formula & space group & functional & result \\
\hline
Ca$_{4}$LaPd$_{5}$ & P4/mmm & r2SCAN & width of the energy range where the principal components of Re ε differ in sign 0.00 eV; average imaginary part of the interband relative permittivity (800–2500 nm) 36 \\
Ag$_{2}$IrMg$_{8}$ & Immm & r2SCAN & g(E$_{F}$) 0.30 per eV per atom \\